{"formula": "orthorhombic Cs2TaBrCl3I2", "sg": "Fmm2", "xc": "r2SCAN+SOC", "energy of mixing ΔE_mix (reference states: Cs2TaCl4I2 and Cs2TaBr4I2, both in space group I4/mmm) [meV per atom]": 0.907}